Simulation summary

Compound, Symmetry, Method, Bulk modulus B_0 [GPa]
AgCd2AlTe4, I-42m, r2SCAN+rVV10, 46
ScFe2, Fd-3m, DFT (r2SCAN), 113
Sr3GaP3, Cmce, DFT (r2SCAN), 51
WB26N27, Cm, r2SCAN+rVV10, 138